Computed values

| Compound | Space group | Method | Angle of spin canting [degrees] | Weak moment m<sub>WFM</sub> per magnetic atom [μB] |
|---|---|---|---|---|
| orthorhombic BiCrO<sub>3</sub> | - | r2SCAN+U with spin-orbit coupling | 1.33 | 0.058 |
| MnPoO<sub>3</sub> | Pnma, no. 62 | r2SCAN+U with spin-orbit coupling | 1.70 | 0.142 |
| Mn<sub>2</sub>Fe<sub>2</sub>OsF<sub>15</sub> | C2/c, no. 15 | r2SCAN+U with spin-orbit coupling | 0.04 | 0.132 |